formula & symmetry & theory & shear modulus [GPa] & Young's modulus [GPa] \\
\hline
UBC & Cmcm & DFT-r2SCAN & 142 & 339 \\
MgRu4Ga11 & P2/m & DFT-r2SCAN & 54 & 141 \\
NiPtSi & Pnma & DFT-r2SCAN & 63 & 173 \\
Y2Sn3Te6 & C2/m & r2SCAN+rVV10 & 23 & 58 \\